crystal, space group, functional, E_f [eV per atom]
Au4MnSe4, #121, r2SCAN+rVV10, -0.03
AlHfN4Ti2, #10, DFT-PBEsol, -1.70